First-principles data

Formula; Case; Theory; Remark; Overall ΔE‡ (no ZPE correction) [eV]; ΔE_ZPE (transition state minus initial state) [eV]; Attempt frequency at 300 °C [s⁻¹]
outward diffusion of H at the Mo(100) surface; the most weakly bound atom of an adsorbed layer of 10.1 H atoms/nm² (8 per cell), with the others left on the surface, from its most stable site up to 2.15 Å deep to that on the surface; rev-vdW-DF2; "not checked against measurements; the saddle leads to a state with another adatom moved"; 0.01; -0.03; 9.8e+12